We ran HSE06 on MnSbO4 (space group Cmmm) and found that its calculated Eg^dir is 3.47 eV.
We ran r2SCAN on CsRb2BiO4 (space group Pmn21) and found that its density is 4.93 g/cm³, its ΔE vs. competing phases is 24 meV per atom and its E_coh is 3.35 eV atom⁻¹.